Simulation summary

| Formula | System | Functional | Remark | Result |
|---|---|---|---|---|
| α-cristobalite SiO2(101) with 4.9 Q³ silanols/nm² | C atom (in a molecule with no bond to the surface; bonded to 3 H and N; one of 8 alike) of intact adsorbed Sn(NMe2)4, coverage 0.61 × 10¹⁴ cm⁻² | r2SCAN ΔSCF on r2SCAN+rVV10 geometries | its lab check passed, but had no case like this | binding energy Eb of the carbon 1s level with respect to the vacuum level of the surface without adsorbates (calibrated to one measured line) 291.69 eV |
| amorphous HfO2 with 6.7 OH groups/nm² | C atom (bonded to H and 2 C; one of 5 alike) of intact adsorbed aniline, coverage 0.84 × 10¹⁴ cm⁻² | HSE06 ΔSCF on r2SCAN+rVV10 geometries | its lab check passed, but had no case like this; one small patch, and a learned potential made the glass | binding energy Eb of the carbon 1s level with respect to the vacuum level of the surface without adsorbates (calibrated to one measured line) 289.54 eV |
| bare W(110) | C atom (in C3H9Si; bonded to 3 H and Si, and to W of the surface; one of 2 alike) of reacted SiHMe3 (split into C3H9Si (on W) and H (on W)), coverage 0.88 per nm² | PBEsol ΔSCF on r2SCAN+rVV10 geometries | its lab check passed, but had no case like this; other products may be lower | C 1s core-level binding energy (CLBE, Fermi-level reference, aligned to one measured peak) 283.94 eV |
| Ru(0001), with a quarter layer of O in hcp hollows (2×2) | C atom (bonded to 3 H and S) of intact adsorbed MeSO3H, coverage 0.99 per nm² | PBEsol ΔSCF on r2SCAN+rVV10 geometries | its lab check passed, but had no case like this; at best metastable, as a reacted form is lower | C 1s core-level binding energy (CLBE, Fermi-level reference, aligned to one measured peak) 285.28 eV |
| a-Al2O3 (7.2 F/nm²) | C atom (bonded to 3 H and C; one of 2 alike) of intact adsorbed iPrOH, coverage 0.90 × 10¹⁴ cm⁻² | PBEsol ΔSCF on r2SCAN+rVV10 geometries | its lab check passed, but had no case like this; one small patch, and a learned potential made the glass; the surface is metastable, as it has a lower form | binding energy Eb of the carbon 1s level with respect to the vacuum level of the surface without adsorbates (calibrated to one measured line) 291.46 eV |
| bare a-InGaZnO4 | C atom (bonded to H and 2 O) of intact adsorbed HCOOH, coverage 0.86 × 10¹⁴ cm⁻² | PBEsol ΔSCF on r2SCAN+rVV10 geometries | its lab check passed, but had no case like this; one small patch, and a learned potential made the glass; at best metastable, as a reacted form is lower; less sure, as electrons probably drifted into a level that the hole pulls down | binding energy Eb of the carbon 1s level with respect to the vacuum level of the surface without adsorbates (calibrated to one measured line) 294.84 eV |